Calculated properties

formula	theory	shortest adsorbate-to-substrate Ti–Al bond distance [Å]	nearest-neighbor distance from adsorbate Ti to surface Ti [Å]	shortest adsorbate-to-substrate C–Al bond distance [Å]	shortest adsorbate-to-substrate Cl–Al bond distance [Å]	longest Ti–C bond in the adsorbed species [Å]	longest C-C bond length in the adsorbate [Å]
Ti(CH3CH(CH2)CH3)(CH3)Cl2 adsorbed on Al-terminated γ-TiAl(110)	rev-vdW-DF2	2.72	2.72	2.16	2.34	2.40	1.55